Simulation summary

According to PBEsol on HSE06 geometries, copper incorporated on the magnesium sublattice (CuMg) in magnesium monoxide (charge 0, spin 1/2, about D4h symmetry, nucleus: Cu with 6 O at 2.03 to 2.16 Å, part of the defect and with the most spin) (remark: transition-metal guests' couplings missed their lab check; the orbital term is left out, and may be large) has an axial hyperfine parameter b of copper-63 (A∥ = a<sub>iso</sub> + 2b) of 235 MHz.